Computed values

- nucleophilic cleavage by F⁻ of the Si–N bond in the Si(NH2)3-NHSiH3 cluster model of Si3N4 in aqueous media, 3 further explicit waters, etchant at 1 mol/L, associative path: ωB97M-V/SMD//B3LYP-D4 (remark: this method missed its lab check) electronic energy ΔE of the product complex referenced to the free reactants -56.9 kJ/mol
- MgF2 (110), top Mg atom (originally bonded to 5 F) carrying 2 CH3 (the surface has 2 F fewer), 1.58 nm² cell: r2SCAN+rVV10 QTAIM charge of the Mg atom 1.77 e, sum of the Bader charges of the ligands -1.62 e, Δz(Mg), outward positive 0.19 Å, minimum Mg-surface bond length 1.99 Å, remaining surface coordination of the Mg atom, ligands excluded 4
- dissociative electron capture by gaseous SiCl2(OSiH3) to give SiCl(OSiH3) + Cl⁻: PBE0-D3(BJ)//ωB97X-D3(BJ) (remark: not checked against measurements) thermodynamic threshold energy at 0 K -0.59 eV
- second transition state in the aqueous cleavage of the Si-O bond of Si(CH2NH2)(OH)2-OSiH3 (a cluster model of a low-k film or a silane's monolayer) by HF with H3O⁺, 3 further explicit waters, etchant at 1 mol/L, its parts already together, associative path; at this point: H transfer: ωB97M-V/SMD//B3LYP-D4 WBI of the Si–O bond to the leaving group 0.42, q_IAO(central Si) 1.83 e, IAO-derived partial atomic charge on the O being displaced -0.93 e
- one Li interstitial in organosilicate glass (SiCOH) with one CH3 per Si, charge +1, mean over cells: r2SCAN meta-GGA (remark: the glass is a bond-switching model) Q_Bader(Li) at the initial minimum of the migration path 0.92 e, total magnetisation at the starting point of the migration path 0 μ_B, distance from Li to its nearest atom at the start of migration 1.98 Å, host strain energy at the start of the migration path 0.62 eV
- zinc-blende InAs in F-43m, no. 216, Te_As center, charge +1: GGA-PBEsol distance between Te and its 4 nearest In neighbours 2.88 Å
- the gas-phase reaction CoCp(CO)2 + C6H5OH → Co(OC6H5)(CO)2 + CpH, second reactant: a molecular model of a phenolic hydroxyl; surface modeled: an oxidised carbon mask, or a resist: ωB97X-D3(BJ) (remark: a ground state's spin is unsure) length of the newly formed Co–O bond in the first product 1.84 Å, Mayer bond order of the new Co-O bond in the first product 0.71, Hirshfeld atomic charge of cobalt in product 1 0.23 e
- CuAu-I ordered InGaAs2 in P-4m2, C on As's site, In and Ga in alternate (001) planes (the real alloy is mostly random), charge -1: r2SCAN meta-GGA mean Bader charge on 2 Ga atoms at 2.0 Å from the defect centre 0.83 e, mean Bader charge on 2 In atoms at 2.3 Å from the defect centre 0.82 e, mean Bader charge on 4 As atoms at 3.9 Å from the defect centre -0.70 e, mean Bader charge on 2 As atoms at 4.0 Å from the defect centre -0.71 e, mean Bader charge on 2 As atoms at 4.1 Å from the defect centre -0.70 e, mean Bader charge on 3 As atoms at 4.3 Å from the defect centre -0.71 e
- interstitial nitrogen in a monoclinic HfO2(001) stack between Ti3AlC(001) electrodes, in the electrode's outer plane at interface 1, 7.5×10¹³ per cm²: HSE06 hybrid DFT (remark: one site in one model; run without spin) nitrogen Bader charge -2.22 e
- reaction Ti(N(CH3)2)2* → Ti(CH3NCH2)(N(CH3)2)* + H* on Si-terminated C54-TiSi2(111): RPBE//rev-vdW-DF2 (remark: the barrier may be too low, as DFT didn't follow the whole path) intrinsic activation energy of the surface step, from the adsorbed reactant 1.05 eV
- wurtzite AlN alloyed with B at 20.8% of the cation sites, stress-free, one quasi-random Al38B10N48 cell, lowest unconstrained path found for polarization reversal in 48 formula units: GGA-PBEsol (remark: not checked against measurements) barrier height for polarization switching 86.1 meV per formula unit
- the reaction Si(CH3)3(N(C(CH3)(NCH3))(CH3))* → Me-amd* + Si(CH3)3* on Ru(0001), Me-amd: N,N'-dimethylacetamidinate: harmonic transition-state theory on r2SCAN+rVV10//rev-vdW-DF2 (remark: the same calculation in rev-vdW-DF2 missed its lab check on barriers) log10 of the forward rate constant in s⁻¹ at 200 °C 5.2, log10 of the forward rate constant in s⁻¹ at 300 °C 6.5, log10 of the forward rate constant in s⁻¹ at 400 °C 7.4, log10 of the site-normalized backward rate constant in s⁻¹ at unit coverages, 300 °C -4.5, log10 of the reactive sticking probability at 300 °C 0.0
- surface reaction SiH2N(C(CH3)(NCH3))(CH3)(ads) → SiHN(C(CH3)(NCH3))(CH3)(ads) + H(ads) on CoSi2(111) with Si termination: harmonic transition-state theory on optB88-vdW//rev-vdW-DF2 (remark: the same calculation in rev-vdW-DF2 missed its lab check on barriers) log10 of the forward rate constant in s⁻¹ at 200 °C 4.9, log10 of the forward rate constant in s⁻¹ at 300 °C 6.2, log10 of the forward rate constant in s⁻¹ at 400 °C 7.1, log10 of the site-normalized backward rate constant in s⁻¹ at unit coverages, 300 °C 6.3
- a-SiO2 with OH coverage of 4.1 nm⁻², surface O atom (bonded to H and Si, and to Ga of the adsorbate; donating an H bond to O; 0.1 Å below the adsorbate-free surface's top heavy atom) beside intact adsorbed GaCl3, coverage 0.69 per nm²: HSE06 ΔSCF on r2SCAN+rVV10 geometries (remark: its lab check passed, but had no case like this; one small patch, and a learned potential made the glass; the surface is metastable, as it has a lower form) O 1s core-level binding energy (CLBE, from the surface's pre-adsorption vacuum level, aligned to one measured peak) 539.02 eV, O 1s chemical shift referenced to the substrate's own O 1s line 0.85 eV
- gaseous TaCl2(OEt), name: dichloro(ethoxo)tantalum: ωB97M-V//ωB97X-D3(BJ) (remark: not checked against measurements) E(neutral) − E(anion) at the anion's equilibrium geometry 1.13 eV
- wurtzite AlN co-doped with Mg (25% of cation sites) and Ta (12.5% of cation sites), stress-free, one quasi-random Al30Mg12Ta6N48 cell: DFT-LDA ε_11^S (static, ⊥ c) 9.27, static dielectric constant parallel to c at constant strain, ε_∥^S 11.97
- polar o-Hf0.5Zr0.5O2 with 6.25% of the cations replaced by Sc and 1.56% of the O sites left vacant as compensation, (111) film at 0% biaxial strain, one quasi-random Hf15Zr15Sc2O63 cell: r2SCAN+rVV10 volume per cation 33.51 Å3, average polar distortion amplitude per anion, measured from the fluorite positions 0.271 Å, half the trace of the in-plane stress tensor (tensile positive) 0.1 GPa
- Si-I, Cl_Si center, charge +2, spin 1/2, about C2v symmetry, nucleus: Si with 4 Si at 2.35 to 2.36 Å, 5.68 Å from the atom with the most spin, mean of 2 alike: HSE06 hybrid DFT (remark: the isotropic part lacks core polarization) ²⁹Si principal hyperfine coupling constant (smallest in magnitude) -11.1 MHz, intermediate-magnitude principal value of the ²⁹Si hyperfine tensor -11.7 MHz, ²⁹Si principal hyperfine coupling constant of largest magnitude -13.2 MHz
- amorphous In-Ga-O with In:Ga = 3:1, O atom (bonded to 2 In and 1 Ga at 2.03 to 2.08 Å), defect-free, quenched sample 4: HSE06 on r2SCAN geometries (remark: such values missed their lab check; a learned potential made the glass) ¹⁷O quadrupolar coupling constant C_Q 5.40 MHz
- reaction FeCl(CO)⁺(g) → FeCl(g) + CO⁺(g): ωB97M-V//ωB97X-D3(BJ) (remark: not checked against measurements; a ground state's spin is unsure) D(0 K) 7.75 eV
- Fe on W's site in free-standing monolayer 2H-WS2: dielectric-dependent range-separated hybrid r2SCAN (remark: such values missed their lab check) charge-state transition level (+/0) referenced to the VBM 0.56 eV, charge-state transition level (+/0) under the CBM 2.37 eV, Fermi-level position of the +1/0 charge-state transition, with the vacuum level as zero -5.88 eV, charge-state transition level (0/-) referenced to the VBM 1.78 eV, charge-state transition level (0/-) under the CBM 1.15 eV, Fermi-level position of the 0/-1 charge-state transition, with the vacuum level as zero -4.65 eV
- amorphous Ta2O5 with 4.7×10¹⁴ OH/cm², reaction EtOH → OEt* + H* (by O-H scission; EtOH = ethanol), 1.27 nm² cell: r2SCAN+rVV10 (remark: one patch of a glass that a learned potential made; the slab has a lower form) H–O bond length of the newly formed bond in the product 0.96 Å, O–Ta bond length of the newly formed bond in the product 1.90 Å
- electron-impact ion-pair formation from gas-phase HfF3(NH3) giving HfF2(NH3)⁺ and F⁻: r2SCAN-D4//ωB97X-D3(BJ) (remark: not checked against measurements) thermodynamic threshold energy at 0 K 9.40 eV
- clean (110) surface of molybdenum, reaction OctPO3H2 → C8H18O3P* + H* (by C-H scission; OctPO3H2 = octylphosphonic acid), 1.54 nm² cell: RPBE//r2SCAN+rVV10 (remark: r2SCAN+rVV10 missed its lab check on barriers; crowded by its periodic images) barrier height measured from the adsorbed state 1.04 eV
- BaCu2As2 in I4/mmm, no. 139, r2SCAN structure: LAK v_F (Fermi-surface average) 5.72 ×10⁵ m/s
- reaction Ta((CH3)3CN)(N(CH3)2)(NH)* → Ta((CH3)3CN)(N(CH3)2)N* + H* on N-terminated ε-TaN(10-11): RPBE//rev-vdW-DF2 intrinsic activation energy of the surface step, from the adsorbed reactant 1.37 eV
- decomposition of chemisorbed or physisorbed CoCl2 to surface-bound CoCl and Cl on Al/Co-terminated CoAl(110): optB88-vdW//rev-vdW-DF2 (remark: the same calculation in rev-vdW-DF2 missed its lab check; it probably has a faster way to split; no saddle was found on the path) activation energy along the proposed path, from the adsorbed reactant 0.02 eV, peak energy of the proposed reaction pathway with respect to the gaseous reactant -2.92 eV
- barium-doped o-HfO2 (Pbcn), dopant content 3.12% of cation sites, compensating oxygen-vacancy content 1.56% of oxygen sites, clamped to the polar phase's (001) plane at 0% biaxial strain, in its own lowest orientation, one quasi-random Hf31BaO63 cell: HSE06 on r2SCAN+rVV10 geometries (remark: not checked against measurements) calculated band-gap energy (counting any defect levels) 5.60 eV
- In-Ga-Zn oxide (amorphous, 5:1:6 metal atomic ratio), O vacancy (charge +1): LAK on r2SCAN geometries (remark: not checked against measurements; a learned potential made the glass; such forms are almost never the stable ones; most sites may ionize in a larger cell) standard deviation σ of the entire electron paramagnetic resonance spectrum due to indium, gallium and hydrogen hyperfine splittings, mean of 19 sites 184.3 mT, SD of the complete ESR hyperfine pattern from In, Ga and H (minimum of 19 sites) 13.0 mT, largest overall EPR linewidth (standard deviation) from In, Ga and H hyperfine interactions across 19 sites 487.6 mT, 1σ spread over 19 sites in the rms width of the full EPR spectrum due to In, Ga and H hyperfine splittings 144.7 mT
- the reaction Ru(Me-amd)2(CO)2* + H* → Ru(Me-amd)(CO)2* + HMe-amd* on Al-terminated RuAl(100), HMe-amd: N,N'-dimethylacetamidine, Me-amd: N,N'-dimethylacetamidinate: rev-vdW-DF2 (remark: this method puts whole depositions too far uphill) energy of reaction with all species adsorbed separately -2.97 eV
- In3Te4 in R-3m, no. 166, r2SCAN structure: LAK (remark: without dispersion, so weakly bound layers or chains may lie too far apart) ρ₀λ product along a (constant mean free path approximation) 30.9 ×10⁻¹⁶ Ω m², ρ₀λ product along c (constant mean free path approximation) 221 ×10⁻¹⁶ Ω m², product of bulk resistivity and electron mean free path ρ_0λ (constant λ, conductivity averaged over directions) 43.4 ×10⁻¹⁶ Ω m²
- decomposition of chemisorbed or physisorbed AlH(CH3)2Br to surface-bound Al(CH3)2Br and H on Al/Sc-terminated Al3Sc(111): harmonic transition-state theory on rev-vdW-DF2 (remark: this method missed its lab check on barriers; only an estimate, as no saddle converged) log10 of the forward rate constant in s⁻¹ at 200 °C 13.0, log10 of the forward rate constant in s⁻¹ at 300 °C 13.0, log10 of the forward rate constant in s⁻¹ at 400 °C 12.9, log10 of the site-normalized backward rate constant in s⁻¹ at unit coverages, 300 °C 11.0